Calculated properties

Al2CaGe2Zn2 [No. 164]
functional: r²SCAN
shear modulus G: 45 GPa
tensile modulus: 108 GPa

CsO2V [No. 122]
functional: r2SCAN+U
largest local moment: 1.37 μ_B
saturation magnetisation μ_0M_s: 0.00 T
energy of the lowest non-ferromagnetic order relative to the ferromagnetic state: -2 meV per magnetic atom

CuLuO3 [No. 2]
functional: r2SCAN+U+rVV10 with independent particles and r2SCAN+U+rVV10's gap, where absorption reaches 1 per μm
remark: by direct transitions alone, 0.23 eV above the indirect gap
photon energy at which the absorption coefficient reaches 1 μm⁻¹: 0.60 eV

Hf2Si3 [No. 59]
functional: r2SCAN+rVV10
formation energy per atom: -0.7 eV atom⁻¹